## additional Ar atom in a-WSi₂, in one cell, at the most stable site, with nearby atoms W 2.51, Si 2.82, Si 2.87 Å away
r2SCAN results
remark: a most stable site has a host atom moved to another place, and a lower one may have been missed; a learned potential made the glass
Ar vib. freq. (lowest of 3, fixed host): 192 cm⁻¹
Ar local vibrational mode (LVM) frequency (middle of three, fixed host): 212 cm⁻¹
ω_max of the three Ar vibrational modes in the frozen-host approximation: 262 cm⁻¹